First-principles data

When trigonal CoCr3Te6 (P-31c, #163) is calculated with r2SCAN with spin-orbit coupling, self-consistent, the MCA constant K from self-consistent r2SCAN calculations is 2.47 MJ/m³ and the magnetocrystalline anisotropy energy (MAE) per magnetic atom from self-consistent r²SCAN calculations is 0.938 meV.
When hexagonal MgMnCo3Ge (P63mc, #186) is calculated with r2SCAN with spin-orbit coupling, self-consistent, the MCA constant K from self-consistent r2SCAN calculations is 1.35 MJ/m³ and the magnetocrystalline anisotropy energy (MAE) per magnetic atom from self-consistent r²SCAN calculations is 0.165 meV.